DFT results

With LAK on r2SCAN geometries, we obtain for a Zn atom (bonded to 4 O; 3.96 Å from the defect) at an O vacancy holding one H (charge +1; as H on metal; the missing O was bonded to 2 Ga and 1 Zn; nearest metals Ga at 1.7 Å, Zn at 1.8 Å, Ga at 2.8 Å, Zn at 3.4 Å and Ga at 3.7 Å) in InGaZnO₄ in a low-density amorphous state at 5.24 g/cm³ (remark: such values missed their lab check; a learned potential made the glass; the structure isn't a minimum in HSE06; includes a lasting rearrangement of the glass) a quadrupole coupling C_Q of ⁶⁷Zn of 22.3 MHz. Calculations on a Zn atom (bonded to 4 O at 1.91 to 2.04 Å) (the higher in coupling of 2 such) in amorphous In-Ga-Zn oxide (In:Ga:Zn = 1:1:4) (defect-free, quenched sample 3) with r2SCAN with semicore states (remark: such values missed their lab check; a learned potential made the glass) yield a quadrupole coupling C_Q of ⁶⁷Zn of 20.7 MHz. Calculations on a Zn atom (neighbours O at 1.96, 2.03, 2.21 and 2.27 Å; H at 1.63 Å; nearest metal Ga at 3.06 Å; 1.63 Å from the defect) at interstitial H (charge -1; as H on metal; nearest metals Zn at 1.6 Å, Zn at 1.7 Å, Ga at 2.3 Å, Zn at 2.8 Å and In at 3.1 Å) in amorphous InGaZnO_x (In/Ga/Zn molar ratio 1/3/6) with r²SCAN (remark: such values missed their lab check; a learned potential made the glass; usually not the lowest form at this charge) yield a quadrupole coupling C_Q of ⁶⁷Zn of 15.0 MHz and a field-gradient asymmetry η of 0.77. With HSE06 on r2SCAN geometries, we obtain for a Zn atom (bonded to 4 O at 1.91 to 2.06 Å) in amorphous GaZnO_x (Ga/Zn = 1/1) (defect-free, quenched sample 2) (remark: such values missed their lab check; a learned potential made the glass; the sign means little, as η is near 1) a quadrupole coupling C_Q of ⁶⁷Zn of -22.0 MHz.